Within r2SCAN+rVV10, the band of the Si-O stretch of OH bonded to Si (mixed with the motion of the slab's own bonds; the lower in wavenumber of 2 such; 2 modes per cell) at the reacting site after the step O-SiMe3* + SiCl4 → O-SiCl3* + SiMe3Cl (earlier: SiMe3(NMe2) binds at O-H and loses NMe2 as HNMe2) on low-cristobalite SiO2(101) (single-silanol coverage: 4.9 nm⁻²) (cell area 1.6 nm²) (remark: such values missed their lab check in r2SCAN+rVV10; the product may have lower forms) is found to have a harmonic wavenumber (intensity-weighted mean) of 945 cm-1 and a harmonic wavenumber with D in place of H of 922 cm-1.